Calculated properties

HSE06 ΔSCF predicts that a Si atom (bonded to 3 Si at 2.39 to 2.44 Å; 0.0 Å from the defect's centre; 0.5 Å into the Si from the interface) at a Si dangling bond (backed by three Si, a model of the Pb1 centre) (charge -1; 0.5 Å into the Si from the interface) in a stack of Si(001) with an overlayer of SiO2 (model 4) (remark: atoms' shifts narrowly missed their lab check; one small model of the interface; the frozen core made Si's shifts 12% too large in test molecules) has a silicon 2p core-electron binding energy relative to its average inside the Si with the defect absent of -1.37 eV.